Calculated properties

beta-Ga2O3 (010) (clean surface), O atom (bonded to Mo) of intact adsorbed MoO2Cl2, surface coverage 0.73 nm⁻² by PBEsol ΔSCF on r2SCAN+rVV10 geometries (remark: not checked against measurements; the surface is metastable, as it has a lower form; at best metastable, as a reacted form is lower; less sure, as electrons probably drifted into a level that the hole pulls down) -> core-level O 1s binding-energy shift (relative to O bonded to Mo in gaseous MoO2Cl2) -1.52 eV